RbCl (R-3m) (under +1% of biaxial strain in the (111) plane) was studied in PBE, where its lattice constant a equals 5.713 Å and its lattice constant c equals 6.858 Å.